Calculated properties

## AlZr2Hf4As2 in Amm2
LAK results
calculated band gap: 0.00 eV

## (001) NbZrO4 surface in C2/m, 19.2 Å film
HSE results
remark: doubtful: a missing or small moment may come from starting with too little spin, or none
calculated band gap: 0.00 eV

## Sr2AgAu5Ga8 in I4mm
r²SCAN results
calculated band gap: 0.00 eV

## (110) CsIF surface in I4/mmm, 9.3 Å film
HSE12 results
calculated band gap: 3.69 eV